Computed values

Crystal & Functional & Remark & Energy at the step's foot relative to the terrace [eV] \\
\hline
single Cu adatom at an A-type step on Cu(111) & RPBE & - & -0.481 \\
lone Ir adatom at a square-microfaceted A step on Rh(111) & RPBE & the adatom is metastable, as it's lower once it enters or rearranges the surface & -1.224 \\